{"compound": "Al2BeSiN4", "space_group": "I-42m, #121", "system": "carriers: electrons", "method": "PBEsol, with HSE06's band energies", "electron mobility μ_e along the most favorable axis, from full electron–phonon matrix elements [cm²/(V s)]": 940, "in-plane (basal) mobility of electrons in a uniaxial crystal [cm²/(V s)]": 940, "c-axis electron mobility (tetragonal, trigonal or hexagonal) [cm²/(V s)]": 630, "n-type weighted mobility μ_n(m_d*/m_0)^(3/2) [cm²/(V s)]": 190, "momentum relaxation time τ_m of electrons [fs]": 180, "magnitude of the Seebeck coefficient at an electron concentration of 10¹⁸ cm⁻³ in that model [μV K⁻¹]": 320}
{"compound": "Mg2ZnS3", "space_group": "Cc", "system": "carriers: electrons", "method": "PBEsol, with HSE06's band energies", "electron mobility μ_e along the most favorable axis, from full electron–phonon matrix elements [cm²/(V s)]": 270, "n-type weighted mobility μ_n(m_d*/m_0)^(3/2) [cm²/(V s)]": 33, "momentum relaxation time τ_m of electrons [fs]": 39, "magnitude of the Seebeck coefficient at an electron concentration of 10¹⁸ cm⁻³ in that model [μV K⁻¹]": 270, "acoustic-phonon resistivity share ρ_ac/ρ for electrons (nearest 5%) [%]": 5, "n-type density-of-states effective mass from HSE06 bands [m0]": 0.25}